Computed values

ScSb3Se4Te2, 2D slab, in-plane uniaxial ε = +2%, ⊥ shortest lattice translation by DFT (PBEsol) -> electron effective mass 0.16 m_e
trigonal Ti3S3Se2Te in P3m1, no. 156 by rev-vdW-DF2 -> volume 21 Å³/atom